First-principles data

r2SCAN+rVV10 predicts that atomic Cl adsorbed on α-quartz SiO2(10-10) with 7.6 vicinal silanols per nm² (adsorbate surface density 0.76 × 10¹⁸ m⁻²) has a surface distortion energy of 0.20 eV, an adsorbate-slab interaction energy, excluding deformation energies of -0.67 eV, a nonlocal dispersion component of E_ads of -0.11 eV, a change in zero-point energy upon adsorption of 0.02 eV and a harmonic wavenumber of the highest-frequency adsorbate mode of 156 cm⁻¹.

r2SCAN+rVV10 gives CoCp(CO)2 adsorbed on Mo(110), with half a layer of O in threefold hollows (2×1) (coverage 0.89 per nm², intact) a surface distortion energy of 0.75 eV, a deformation energy of the adsorbate of 3.06 eV, an adsorbate-slab interaction energy, excluding deformation energies of -5.75 eV and a nonlocal dispersion component of E_ads of -0.86 eV.

r2SCAN+rVV10 predicts that adsorbed CF₄ on the hydroxylated (1̄11) surface of monoclinic HfO₂, with 2.3 terminal and 2.3 bridging OH groups per nm² (molecular adsorbate, areal density 0.76 nm⁻²) has a surface distortion energy of 0.01 eV, a deformation energy of the adsorbate of 0.01 eV, an adsorbate-slab interaction energy, excluding deformation energies of -0.44 eV, a nonlocal dispersion component of E_ads of -0.23 eV, a change in zero-point energy upon adsorption of 0.02 eV and a harmonic wavenumber of the highest-frequency adsorbate mode of 1262 cm⁻¹.

r2SCAN+rVV10 gives Ti(NMe2)4 adsorbed on fluorinated monoclinic ZrO2(-111), with 18.0 F per nm² (coverage 0.75 per nm², intact) (remark: the surface is metastable, as it has a lower form; a bond of the surface opens) a surface distortion energy of 1.70 eV, a deformation energy of the adsorbate of 1.27 eV, an adsorbate-slab interaction energy, excluding deformation energies of -4.21 eV and a nonlocal dispersion component of E_ads of -0.86 eV.

r2SCAN+rVV10 predicts that CH₂/a-Al₂O₃ with 7.2 surface OH groups per nm² (molecular adsorbate, areal density 0.90 nm⁻²) (remark: one small patch, and a learned potential made the glass; the surface is metastable, as it has a lower form; at best metastable, as a reacted form is lower in r2SCAN+rVV10; a bond of the surface opens) has a surface distortion energy of 2.90 eV, a deformation energy of the adsorbate of 0.30 eV, an adsorbate-slab interaction energy, excluding deformation energies of -5.58 eV, a nonlocal dispersion component of E_ads of -0.19 eV, a change in zero-point energy upon adsorption of 0.27 eV and a harmonic wavenumber of the highest-frequency adsorbate mode of 3061 cm⁻¹.

r2SCAN+rVV10 predicts that NMe3 adsorbed on bare Co(0001) (molecular adsorbate, areal density 1.19 nm⁻²) has a surface distortion energy of 0.18 eV, a deformation energy of the adsorbate of 0.05 eV, an adsorbate-slab interaction energy, excluding deformation energies of -1.43 eV and a nonlocal dispersion component of E_ads of -0.44 eV.

r2SCAN+rVV10 gives H₂S on the fully Si–CH₃ terminated Si(111) surface (molecular adsorbate, areal density 0.87 nm⁻²) a surface distortion energy of 0.00 eV, a deformation energy of the adsorbate of 0.00 eV, an adsorbate-slab interaction energy, excluding deformation energies of -0.14 eV, a nonlocal dispersion component of E_ads of -0.08 eV, a change in zero-point energy upon adsorption of 0.03 eV and a harmonic wavenumber of the highest-frequency adsorbate mode of 2701 cm⁻¹.

r2SCAN+rVV10 gives HBr adsorbed on Si0.5Ge0.5(100)-(2×1), with one H on each dimer atom (coverage 0.82 per nm², intact) (remark: one random arrangement of the alloy) a surface distortion energy of 0.01 eV, a deformation energy of the adsorbate of 0.00 eV, an adsorbate-slab interaction energy, excluding deformation energies of -0.21 eV, a nonlocal dispersion component of E_ads of -0.13 eV, a change in zero-point energy upon adsorption of 0.02 eV and a harmonic wavenumber of the highest-frequency adsorbate mode of 2433 cm⁻¹.

r2SCAN+rVV10 predicts that N2H4 adsorbed on bare Pt(111) (coverage 0.94 per nm², intact) has a surface distortion energy of 0.05 eV, a deformation energy of the adsorbate of 0.17 eV, an adsorbate-slab interaction energy, excluding deformation energies of -1.93 eV, a nonlocal dispersion component of E_ads of -0.29 eV, a change in zero-point energy upon adsorption of 0.09 eV and a harmonic wavenumber of the highest-frequency adsorbate mode of 3491 cm⁻¹.

r2SCAN+rVV10 predicts that SiF₂ on an otherwise clean Cu(111) surface (molecular adsorbate, areal density 1.14 nm⁻²) (remark: a lower site may have been missed) has a surface distortion energy of 0.02 eV, a deformation energy of the adsorbate of 0.00 eV, an adsorbate-slab interaction energy, excluding deformation energies of -2.17 eV, a nonlocal dispersion component of E_ads of -0.24 eV, a change in zero-point energy upon adsorption of 0.05 eV and a harmonic wavenumber of the highest-frequency adsorbate mode of 883 cm⁻¹.

r2SCAN+rVV10 gives atomic hydrogen adsorbate on unpassivated GaP(110) (adsorbate surface density 0.80 × 10¹⁸ m⁻²) (remark: the gap nearly closes, so it's sensitive to the cell and method) a surface distortion energy of 0.49 eV, an adsorbate-slab interaction energy, excluding deformation energies of -2.23 eV, a nonlocal dispersion component of E_ads of -0.04 eV, a change in zero-point energy upon adsorption of 0.22 eV and a harmonic wavenumber of the highest-frequency adsorbate mode of 2377 cm⁻¹.

r2SCAN+rVV10 predicts that SiMe2(NMe2)2 adsorbed on bare CoSi2(111), ending in a Si-Co-Si trilayer (molecular adsorbate, areal density 0.91 nm⁻²) has a surface distortion energy of 0.17 eV, a deformation energy of the adsorbate of 1.03 eV, an adsorbate-slab interaction energy, excluding deformation energies of -2.48 eV and a nonlocal dispersion component of E_ads of -0.82 eV.

r2SCAN+rVV10 predicts that SiH₄ on clean β-Si₃N₄(101̄0) (molecular adsorbate, areal density 0.76 nm⁻²) (remark: at best metastable, as a reacted form is lower in r2SCAN+rVV10) has a surface distortion energy of 0.22 eV, a deformation energy of the adsorbate of 0.15 eV, an adsorbate-slab interaction energy, excluding deformation energies of -1.01 eV, a nonlocal dispersion component of E_ads of -0.17 eV, a change in zero-point energy upon adsorption of 0.07 eV and a harmonic wavenumber of the highest-frequency adsorbate mode of 2309 cm⁻¹.

r2SCAN+rVV10 predicts that HfCp(NMe2)3 adsorbed on bare TiN(100) (molecular adsorbate, areal density 0.86 nm⁻²) has a surface distortion energy of 0.76 eV, a deformation energy of the adsorbate of 3.19 eV, an adsorbate-slab interaction energy, excluding deformation energies of -6.02 eV and a nonlocal dispersion component of E_ads of -1.33 eV.

r2SCAN+rVV10 gives SiHMe3 adsorbed on Ir(111), with a quarter layer of O in fcc hollows (2×2) (molecular adsorbate, areal density 0.98 nm⁻²) (remark: at best metastable, as a reacted form is lower in r2SCAN+rVV10) a surface distortion energy of 0.08 eV, a deformation energy of the adsorbate of 0.32 eV, an adsorbate-slab interaction energy, excluding deformation energies of -1.88 eV and a nonlocal dispersion component of E_ads of -0.52 eV.

r2SCAN+rVV10 gives CO* on hexagonal La₂O₃(0001) hydroxylated to 10.0 OH per nm² (molecular adsorbate, areal density 0.83 nm⁻²) (remark: one of several forms of this termination; the surface is metastable, as it has a lower form) a surface distortion energy of 0.05 eV, a deformation energy of the adsorbate of 0.00 eV, an adsorbate-slab interaction energy, excluding deformation energies of -0.37 eV, a nonlocal dispersion component of E_ads of -0.14 eV, a change in zero-point energy upon adsorption of 0.04 eV and a harmonic wavenumber of the highest-frequency adsorbate mode of 2163 cm⁻¹.